Sr3Au2Sb2 in No. 12 by r²SCAN+rVV10 => cell volume per atom 29.9 Å³ per atom
Sc3Pd12Al in No. 123 by DFT-r2SCAN => avg. Im ε_inter for λ from 800 to 2500 nm 21
Cs3KCd2Sn2 in Pm by DFT-r2SCAN => per-atom electron population of the occupied Cs(5p) states 6.0, centroid of the occupied Cs 5p PDOS (E_VBM = 0) -10.05 eV, per-atom electron population of the occupied K(3p) states 6.0, centroid of the occupied K 3p PDOS (E_VBM = 0) -15.54 eV, per-atom electron population of the occupied Cd(4d) states 10, centroid of the occupied Cd 4d PDOS (E_VBM = 0) -8.78 eV
Cu4Au3Ge in No. 123 by DFT-r2SCAN (remark: elastically unstable) => C11 139 GPa, C12 146 GPa, C13 138 GPa, C33 188 GPa, C44 53.3 GPa, C66 61.7 GPa
FePd6Bi in No. 123 by DFT-r2SCAN => cell volume per atom 15.8 Å³ per atom
Mg6AgSn in No. 187 by DFT-r2SCAN => N(EF) with SOC 0.31 per eV per atom
Ba3ScRhO6 in No. 167 by r²SCAN shifted to the HSE06 gap => RI (long-wavelength limit) 2.12, optical dielectric constant 4.48, index of refraction n for 589 nm light 2.17, optical birefringence (λ → ∞) 0.126, birefringence at 589 nm 0.146, V-number 27
NaIrIn3 in No. 65 by DFT-r2SCAN => main component Vzz of the EFG tensor at Na -0.72 ×10²¹ V/m², (Vxx − Vyy)/Vzz at the Na site 0.70, magnitude of CQ(Na) 1.80 MHz, highest Na NQR frequency 0.970 MHz
NaOsH2Cl8 in No. 12 by r²SCAN+rVV10 => net spin moment 0.00 Bohr magnetons per atom
Ca2Ag4InGa3 in No. 115 by DFT-r2SCAN => width of the hyperbolic region 0.00 eV, avg. Im ε_inter for λ from 800 to 2500 nm 30
BeSO4·4H2O in No. 120 by r²SCAN+rVV10 => main component Vzz of the EFG tensor at Be 0.057 ×10²¹ V/m², (Vxx − Vyy)/Vzz at the Be site 0.00, magnitude of CQ(Be) 0.073 MHz, highest Be NQR frequency 0.037 MHz, main component Vzz of the EFG tensor at S -0.021 ×10²¹ V/m², (Vxx − Vyy)/Vzz at the S site 0.00
Ag2HgI4 in P-42m by r²SCAN+rVV10 => nearest-neighbour bond length d(Ag–I) 2.82 angstrom, nearest-neighbour bond length d(Hg–I) 2.83 angstrom